MACE-MPA-0 (machine-learned potential) run on orthorhombic VMn3O8 (Pmmm, #47), +1.5% biaxial strain in the (010) plane finished: energy relative to the unstrained cell = 4.204 meV/atom, mean in-plane stress, positive in tension = 4.323 GPa